crystal	space group	theory	D$_{calc}$ [g/cc]	cohesive energy per atom [eV atom⁻¹]	DOS at the Fermi level [per eV per atom]
La$_2$H$_5$	R$\bar{3}$m, #166	r2SCAN+rVV10	5.00	3.59	0.128